DFT results

PBEsol predicts that Al4MgGeN6 (Cm) (fixed MgAl4ZrN6 cell) has a hole conductivity effective mass (directional harmonic mean) of 0.645 m_e.

r2SCAN+rVV10 predicts that HfS3 (P21/m) (+1.5% biaxial strain in the (001) plane) (remark: doubtful) has a hole conductivity effective mass (directional harmonic mean) of 0.884 m_e.

LDA gives MnCdSeTe (R3m) (+1% axial strain in the [0001] direction) (remark: not the ground state; doubtful: the gap is so narrow that the bands may be inverted) a hole conductivity effective mass (directional harmonic mean) of 0.132 m_e.

PBEsol gives ZnSiO3 (Cm) (-1% biaxial strain in the (001) plane) (remark: doubtful) a hole conductivity effective mass (directional harmonic mean) of 1.444 m_e.

PBE+D3 predicts that Sn2LaKO6 (P4/mmm) (+1% axial strain in the [001] direction) (remark: doubtful) has a hole conductivity effective mass (directional harmonic mean) of 2.698 m_e.

PBEsol predicts that a 2D sheet of ReMo2NbS8 (both in-plane lattice constants changed by +2%) (remark: doubtful) has a hole conductivity effective mass (directional harmonic mean) of 2.780 m_e.

PBEsol gives ScIn5N6 (P31m) (fixed In5AlN6 cell) (remark: doubtful) a hole conductivity effective mass (directional harmonic mean) of 0.378 m_e.

GFN1-xTB (tight binding) predicts that SnGeSi4N8 (Pm) (+2.4% biaxial strain in the (001) plane) has a hole conductivity effective mass (directional harmonic mean) of 2.218 m_e, an energy relative to the unstrained structure of 18.60 meV/atom and an average in-plane normal stress (+ tensile, − compressive) of 4.350 GPa.

PBE+D3(BJ) predicts that BaNa2S2 (P-3m1) has a hole conductivity effective mass (directional harmonic mean) of 0.895 m_e.

PBEsol gives ordered Ge0.5Si0.5O2 (P21) (remark: doubtful) a hole conductivity effective mass (directional harmonic mean) of 2.696 m_e.

r2SCAN gives KAsSiO (R3m) a hole conductivity effective mass (directional harmonic mean) of 1.081 m_e.

RPBE predicts that barium aluminum niobate (Ba2AlNbO6) (Fm-3m) has a hole conductivity effective mass (directional harmonic mean) of 1.208 m_e, a Hill-averaged shear modulus G_H of 91.32 GPa, a Hill-averaged Young's modulus of 226.9 GPa, a ν (Hill average) of 0.242 and an aggregate compressional wave velocity V_P of 6.618 km/s.

PBE+D3(BJ) predicts that germanium carbide (GeC) (R-3m) (under an applied pressure of 6 GPa) (remark: doubtful: the gap is so narrow that the bands may be inverted) has a hole conductivity effective mass (directional harmonic mean) of 0.742 m_e.

LDA (VWN) predicts that a 2D sheet of yttrium trichloride (YCl3) (both in-plane lattice constants changed by -1.5%) has a hole conductivity effective mass (directional harmonic mean) of 1.470 m_e.

r2SCAN gives ordered W0.75Mo0.25O3 (Amm2) (+1.2% axial strain in the [010] direction) (remark: doubtful) a hole conductivity effective mass (directional harmonic mean) of 1.615 m_e.

PBEsol gives a sheet of PtZrS4 (on the lattice of HfZrS4) (remark: doubtful) a hole conductivity effective mass (directional harmonic mean) of 0.666 m_e.

LDA gives GeSi4C5 (R3m) (+3% biaxial strain in the (0001) plane, other dimensions held) a hole conductivity effective mass (directional harmonic mean) of 0.548 m_e.

PBEsol predicts that scandium orthoaluminate (ScAlO3) (Cm) (-3.6% axial strain in the [001] direction) has a hole conductivity effective mass (directional harmonic mean) of 2.574 m_e, an energy relative to the unstrained structure of 6.129 meV/atom and a uniaxial normal stress (compression negative) of -4.278 GPa.

PBEsol gives GeSi2N4 (Pm) (+2.4% biaxial strain parallel to (001), zero out-of-plane strain) a hole conductivity effective mass (directional harmonic mean) of 1.116 m_e, an energy relative to the unstrained structure of 19.64 meV/atom and an average in-plane normal stress (+ tensile, − compressive) of 11.52 GPa.

r2SCAN gives RbCsSiBrI5 (Imm2) (+1.6% biaxial strain parallel to (001)) (remark: doubtful) a hole conductivity effective mass (directional harmonic mean) of 0.914 m_e.

LDA predicts that hexagonal barium dichloride (-1.5% axial strain in the [11-20] direction) has a hole conductivity effective mass (directional harmonic mean) of 1.074 m_e.

PBE+D3(BJ) predicts that ordered In0.75Ga0.25Se (P3m1) has a hole conductivity effective mass (directional harmonic mean) of 0.121 m_e.

PBE gives ordered Ga0.5Al0.5N (Cm) (+1% biaxial strain parallel to (010)) a hole conductivity effective mass (directional harmonic mean) of 0.554 m_e, an energy relative to the unstrained structure of 2.567 meV/atom and an average in-plane normal stress (+ tensile, − compressive) of 3.768 GPa.

PBE predicts that AlBi3O6 (Imm2) has a hole conductivity effective mass (directional harmonic mean) of 0.884 m_e.